Formula; Symmetry; System; Method; Remark; Result
corundum (Al2O3); -; Al_i defect, charge -1, C1 symmetry, atom: the defect's Al, with 3 O and 2 Al as neighbours; PBEsol at r2SCAN's lattice; the structure may be metastable in r2SCAN; single-atom (Einstein) wavenumber (stiffest axis, with all other atoms held) 519 cm-1
BAs:Si (F-43m, [Si] = 1.1×10²¹ cm⁻³, 3.12% of the B sublattice); -; neutral dopants in a periodic supercell, undoped r2SCAN lattice parameters, without SOC; LAK on r2SCAN geometries; the same calculation in HSE06 missed its lab check; "Fermi level above the valence band edge 1.925 eV; optical effective mass of the electrons 0.385 m_e; unscreened plasma energy 2.02 eV"
F/Ru(10-10) with 13.1 F atoms nm⁻² adsorbed on the originally clean surface; -; 0.92 nm² surface cell; RPBE//r2SCAN+rVV10; "r2SCAN+rVV10 missed its lab check on level shifts; r2SCAN+rVV10's magnetism here may be an artefact"; "work function 6.46 eV; change in work function from the unmodified surface 1.90 eV"
OH-terminated α-cristobalite SiO2(101), 4.9 single SiOH/nm²; -; "reaction Sn-O-H* + HfCl4 → Sn-O-HfCl3* + HCl (next cycle's ligand exchange; following O-H* + SnCl4 → O-SnCl3* + HCl and then O-SnCl3* + H2O → O-SnCl2(OH)* + HCl and then O-SnCl2(OH)* + H2O → O-SnCl(OH)2* + HCl and then O-SnCl(OH)2* + H2O → O-Sn(OH)3* + HCl; the grafted Sn is bonded to one O and one OH of the surface), 1.63 nm² surface cell"; RPBE//r2SCAN+rVV10; "r2SCAN+rVV10 missed its lab check on barriers; a lower path may exist; the starting surface has a lower form"; "activation barrier (from the adsorbed state) 1.23 eV; overall barrier (largest rise from any state to a later one, desorption included) 1.23 eV"
4H-SiC; P63mc; Be on Si's site next to P on Si's site, 4H polytype, charge 0, spin 1/2, on the hexagonal site of Si and the quasi-cubic site of Si, about C1 symmetry, nucleus: Si with 4 C at 1.86 to 1.90 Å, 1.86 Å from the atom with the most spin, the highest in isotropic coupling's size of 3 such; r2SCAN on HSE06 geometries; the isotropic part lacks core polarization; "isotropic ²⁹Si hyperfine coupling a 26.8 MHz; axial ²⁹Si hyperfine coupling b (A∥ = a + 2b) -1.00 MHz"
gaseous Al(hfac); -; name: (hexafluoroacetylacetonato)aluminium; G0W0@ωB97X-D3(BJ)//ωB97X-D3(BJ); -; binding energy of occupied level 1 (counted from the highest, with levels of like energy grouped) 8.4 eV
(100) silicon with a 2×1 dimer reconstruction and every dimer atom singly F-terminated; -; "etch step Br2(g) → Br (on a further Si) + Br (on a further Si), with the surface's Si-Si parted (the first reaction of Br2 near the Si-Si back bond of (*Si)SiF3; once the site has reacted with 2 F2), 1.18 nm² surface cell"; r2SCAN+rVV10; -; "zero-point correction to the activation barrier (from the adsorbed state) -0.01 eV; zero-point correction to the transition-state energy (relative to the separated reactants) 0.00 eV; zero-point correction to the adsorption energy before reaction 0.01 eV; zero-point correction to the reaction energy (from the separated reactants to the product) 0.03 eV"
C2H5(ad) on a Rh(111) slab preloaded with 1.9 C5H4Et groups per nm²; -; surface cell area 1.57 nm²; r2SCAN+rVV10//rev-vdW-DF2; "the same calculation in rev-vdW-DF2 missed its lab check on clean surfaces; the slab's lower magnetic state isn't used; the clean surface's cell may differ in width"; change in adsorption energy from the clean surface (positive if weaker) 0.18 eV